First-principles data

Rh(C2H4)2(acetylacetonato) complex on Rh(211) pre-dosed with 11.2 H per nm², 1.78 nm² cell, acac: acetylacetonate | rev-vdW-DF2 | d_min(Rh_ads-Rh_surf) 2.80 Å | shortest adsorbate-to-substrate C–Rh bond distance 2.19 Å | shortest adsorbate-to-substrate O–Rh bond distance 2.09 Å | largest Rh-C bond length inside the adsorbate 2.16 Å | longest C-C bond length in the adsorbate 1.50 Å | largest Rh-O bond length inside the adsorbate 2.10 Å